Computed values

r2SCAN with HSE06's shift gives a-As13Te66Se21 (at.%) a calculated Tauc gap of 0.897 eV and a refractive index n at λ = 1550 nm of 3.832.
r2SCAN with HSE06 band edges predicts that V on Mg's site in perovskite KMgF3 (Pm-3m) (in the growth that favours it most) has a formation energy in the +3 charge state with the Fermi level at the valence band maximum of -8.47 eV, a formation energy in the +2 charge state with the Fermi level at the valence band maximum of -8.00 eV, a formation energy in the +1 charge state with the Fermi level at the valence band maximum of -5.36 eV, a formation energy in the 0 charge state with the Fermi level at the valence band maximum of 0.05 eV and a formation energy in the -1 charge state with the Fermi level at the valence band maximum of 10.54 eV.
r2SCAN predicts that GaRu4V3 (No. 47) has a spin-wave stiffness constant D of 1170 meV Å² and an exchange stiffness parameter of 6.0 pJ/m.
r2SCAN predicts that the 197Au Mössbauer resonance in AgAu2BaGa (No. 119) has a nuclear quadrupole splitting of Au of -1.75 mm/s, a Vzz(Au) of -15.9 ×10²¹ V/m² and a quadrupole asymmetry parameter for gold of 0.50.
r2SCAN+rVV10 predicts that the 197Au Mössbauer resonance in Au2Ba3Bi2 (No. 12) has a nuclear quadrupole splitting of Au of 3.96 mm/s, a Vzz(Au) of 37.2 ×10²¹ V/m² and a quadrupole asymmetry parameter for gold of 0.12.
r2SCAN+rVV10 predicts that Cl4IrK (No. 15) has a Vzz(Ir) of 9.78 ×10²¹ V/m², a quadrupole asymmetry parameter for iridium of 0.06, a modulus of the iridium nuclear quadrupole coupling e²Qq/h of 193 MHz and a maximum iridium nuclear quadrupole resonance (NQR) frequency of 96.5 MHz.
r2SCAN predicts that amorphous Zr62Ir14Ni14Hf10 (remark: a learned potential made the glass) has a Young modulus of 72.891 GPa.
r2SCAN + SOC predicts that CoNi5V2 (No. 55) has a magnetic anisotropy constant K of 0.034 MJ/m³ and a magnetocrystalline energy of 0.0062 meV per magnetic atom.
r2SCAN+rVV10 gives a-Ge5Sb20Se58S17 (at.%) an average atomic coordination of 2.330.
r2SCAN + SOC predicts that Hf8Ti2FeSb5 (I422) has a μ_orb of Ti (spins ∥ c) of -0.003 Bohr magnetons, a m_orb(Hf) for M ∥ a of -0.010 Bohr magnetons and a m_orb(Ti) for M ∥ a of -0.001 Bohr magnetons.
r2SCAN + SOC predicts that p-type conduction in In2Pt3 (No. 194) (remark: The undoped crystal's own electrons and holes change the coefficient by 10 μV/K or more up to 10²¹ per cm³ at 300 K, up to 10²¹ at 600 K and up to 10²¹ at 900 K, and the second set's often at heavier doping and lower temperature too. Those values, of which some even have their sign reversed, hang on the overlap, and on giving electrons and holes the same relaxation time) has a maximum power factor divided by relaxation time at 900 K of 1.1 ×10¹⁰ W/(m K² s).
r2SCAN + SOC gives electrons in the conduction band of beryllium sulfide (No. 186) a S (600 K, doping 1e+18 cm⁻³) of -567 uV/K, a S (600 K, doping 1e+19 cm⁻³) of -370 uV/K, a S (600 K, doping 1e+20 cm⁻³) of -177 uV/K and a S (600 K, doping 1e+21 cm⁻³) of -53 uV/K.
HSE06 + SOC predicts that holes in LaBiO3 (R3c) has a maximum power factor divided by relaxation time at 300 K of 14 ×10¹⁰ W/(m K² s), a maximum power factor divided by relaxation time at 600 K of 20 ×10¹⁰ W/(m K² s) and a maximum power factor divided by relaxation time at 900 K of 19 ×10¹⁰ W/(m K² s).
r2SCAN gives the 193Ir Mössbauer resonance in IrScZr (No. 62) a nuclear quadrupole splitting of Ir of 3.17 mm/s, a Vzz(Ir) of 20.4 ×10²¹ V/m² and a quadrupole asymmetry parameter for iridium of 0.21.
Experiment gives LaRu4Sb12 (Im-3) a = 9.278 Å (filled skutterudite). revTPSS predicts that filled skutterudite LaRu4Sb12 has a lattice constant a of 9.274 Å.
r2SCAN+rVV10 gives Fm-3m NbC(100) on Cm B4C(010) an interface dipole of -1.46 eV.
r2SCAN+rVV10 predicts that HgPuRbSe3 (No. 63) has a quadrupole asymmetry parameter for rubidium of 0.38, a Vzz(Hg) of -19.5 ×10²¹ V/m² and a quadrupole asymmetry parameter for mercury of 0.32.
r2SCAN+rVV10 and r2SCAN predicts that Cd2SeTe (No. 115) has a m* (hole polaron) of 0.60 mₑ.
r2SCAN+rVV10 predicts that the F-43m BN (100)/Fm-3m MgSe (100) interface has a d_min (film–substrate) of 2.09 Å.
r2SCAN + SOC predicts that Ba4OP2 (No. 64) (remark: The undoped crystal's own electrons and holes change the coefficient by 10 μV/K or more up to 10¹⁸ per cm³ at 900 K, and the second set's often at heavier doping and lower temperature too. Those values hang on the gap, and on giving electrons and holes the same relaxation time. r2SCAN usually makes a gap too narrow. HSE06 gives these bands a gap of 1.58 eV) has a 600 K intrinsic carrier concentration of 6.7e+14 cm⁻³.
r2SCAN+rVV10 with HSE06 band edges predicts that Nb on Te's site in Tl2TeO3 (P21/c) (in the growth that favours it most) has a formation energy with the Fermi level at midgap of 1.53 eV.
HSE06 gives BiGaS6V2 (No. 11) a calculated smallest direct gap of 1.67 eV and a calculated band gap in the presence of spin-orbit coupling of 1.63 eV.
r2SCAN shifted to the HSE06 gap gives BaBiO8P2 (No. 147) a real part of the refractive index at 589 nm with the electric field perpendicular to c of 2.73 and a refractive index at 589 nm for light polarized along c of 3.30.
r2SCAN gives IrLaP2Ru (No. 119) a modulus of the ruthenium nuclear quadrupole coupling e²Qq/h of 9.95 MHz, a maximum ruthenium nuclear quadrupole resonance (NQR) frequency of 2.99 MHz, a Vzz(Ir) of 9.43 ×10²¹ V/m², a quadrupole asymmetry parameter for iridium of 0.00, a modulus of the iridium nuclear quadrupole coupling e²Qq/h of 186 MHz and a maximum iridium nuclear quadrupole resonance (NQR) frequency of 93.1 MHz.